Calculated properties

crystal & space group & functional & remark & result \\
\hline
SOI2 & P21/m & r²SCAN+D3(BJ) & doubtful & hole effective mass m$_h$* harmonically averaged over directions 1.346 mₑ \\
W$_4$SeTe$_7$ & Pm & HSE06@PBE & - & calculated minimum vertical band gap 1.202 eV \\